Calculated properties

[PBE0-D3(BJ)/SMD//B3LYP-D4] Ge–O scission by HF₂⁻(aq) in the Ge(OH)₃-OSiH₃ cluster representing the oxide of SiGe, 1 further explicit water, etchant at 1 mol/L, associative path (remark: this method missed its lab check; the change with temperature is unreliable; with so few waters the barrier may be far off): log10(k_Eyring/s⁻¹) per bond at 80 °C with 1 mol/L etchant = 7.2
[r²SCAN+rVV10//rev-vdW-DF2] Al(N(CH3)2)2 adsorbed on Al/Cu-terminated θ-CuAl2(101) (remark: the same calculation in rev-vdW-DF2 missed its lab check): ΔE_form (ref. Al(s), CH₄(g), NH₃(g), H₂(g)) = 2.00 eV
[LAK on r²SCAN geometries] O_P-doped InAlP₂ (P-4m2) at 6.25% site fraction, 1.4×10²¹ O/cm³, ordered alloy, periodic array of neutral dopants, at the undoped r2SCAN lattice, no spin-orbit coupling (remark: not checked against measurements): calculated host Eg without dopants = 2.325 eV
[RPBE at r²SCAN's lattice] 4H-silicon carbide, Mg on the Si site complexed with a C vacancy defect (Mg_Si–Vac_C), 4H polytype, charge -2, Cs symmetry, local vibrational mode: the highest of 3, mostly of atoms other than the defect's Mg, in a phonon gap (remark: its lab check passed, but had no case like this): harmonic vibrational frequency = 690 1/cm